DFT results

When the recoil ejection of TiH from the surface of initially clean TiN(100) surface with H added to a coverage of 11.2 × 10¹⁴ cm⁻² (8.857 eV recoil of TiH as a whole along the outward surface normal, with 4 Ti-N and 1 Ti-H bonds to the surface and Ti 2.67 Å below the highest atom, 0.71 nm² cell, 0 K, single trajectory) is calculated with r2SCAN molecular dynamics, the force pulling the TiH back (at 8.8 fs) is 3.08 eV/Å, the force pulling the TiH back (at 19.24 fs) is 3.58 eV/Å, the force pulling the TiH back (at 29.63 fs) is 3.63 eV/Å, the force pulling the TiH back (at 43.13 fs) is 2.58 eV/Å, the force pulling the TiH back (at 59.63 fs) is 1.58 eV/Å and the force pulling the TiH back (at 80.63 fs) is 1.03 eV/Å.